DFT results

crystal & space group & system & functional & shortest sulfur-titanium distance [Å] & off-center displacement of S from the vacancy at the nearest ideal Ti site [Å] & jump length of S [Å] \\
\hline
Ti & P63/mmc & S migration by the interstitial mechanism, at the highest saddle for diffusion in three dimensions, S next to 6 Ti, host Ti displaced off the lattice sites & r²SCAN & 2.20 & 1.47 & 2.32 \\